DFT results

[LAK] interstitial F in a stack of orthorhombic Hf0.5Zr0.5O2 between TiN(111) electrodes with 5.6 more O per nm², d = 2.1 Å from the electrode's outermost plane, interface 2, 6.3×10¹³ cm^-2 (remark: one site in one model): number of electrons transferred from the defect to the electrode (Bader) = -0.31, Bader charge of the F atom = -0.80 e
[HSE] V_O in a stack of (001) m-HfO2 between (111) TiN electrodes, interface 1, 2.1 Å from the electrode's outermost plane, site bonded to 2 Hf and 1 Ti, 6.3×10¹³ /cm² (remark: one site in one model): number of electrons transferred from the defect to the electrode (Bader) = -0.04
[r²SCAN] substitutional Si_Al in the a-Al2O3-based stack between W(110) electrodes, O excess 6.2 nm⁻², interface #1, 3.1 Å from the electrode's outermost atomic layer, in amorphous Al2O3, CN = 4 (O), 8.8×10¹³/cm² (remark: one site in one model; unstable Bader basins): number of electrons transferred from the defect to the electrode (Bader) = 0.48, Bader charge of the Si atom = 3.33 e
[LAK] an O vacancy in a stack of monoclinic HfO2(010) between Pt(111) electrodes, 4.1 Å from the electrode's outer plane at interface 1, in the monoclinic HfO2, at a site bonded to 3 Hf, 9.4×10¹³ per cm² (remark: one site in one model; the defect moves or rebonds away from this site; includes another atom's leaving its site; run without spin): number of electrons transferred from the defect to the electrode (Bader) = 0.93